Q: What does DFT (r2SCAN) give for CuHg2Se3 (Imm2)?
A: The volume is 25.9 Å³ per atom.

Task: estimate the hybrid DFT (HSE06) result for Ra2Sn (Pnma).
Answer: volume 48.7 Å³ per atom

Task: estimate the r²SCAN+rVV10 result for KV2Te3 (P21/m).
Answer: volume 29.0 Å³ per atom

Q: What does DFT (r2SCAN) give for Nb10C7 (C2/m)?
A: The volume is 13.0 Å³ per atom.